* KAlSe2O8 (C2/m, #12): rMS-RPBEl (remark: doubtful) direction-averaged hole mass mh (harmonic mean) 2.641 mₑ
* AlYO3 (P21/m): r2SCAN (remark: doubtful: two programs disagree under PBEsol) direction-averaged hole mass mh (harmonic mean) 1.346 mₑ
* Cs4H4S2TeSe (Cm, #8): r2SCAN (remark: doubtful) direction-averaged hole mass mh (harmonic mean) 1.095 mₑ
* Li2InGaSe4 (I-4): PBEsol direction-averaged hole mass mh (harmonic mean) 0.464 mₑ, G_VRH 15.02 GPa, E_VRH 39.51 GPa, C11 47.33 GPa, C12 25.75 GPa